* Zn3Al2Te6 in R3, rhombohedral: r²SCAN+SOC 900 K intrinsic carrier concentration 1.5e+15 cm^-3
* AgIn3Sb2Te2 in P-4m2, tetragonal: HSE06+SOC 300 K intrinsic carrier concentration 6.3e+15 cm^-3, 600 K intrinsic carrier concentration 2.9e+17 cm^-3, 900 K intrinsic carrier concentration 1.5e+18 cm^-3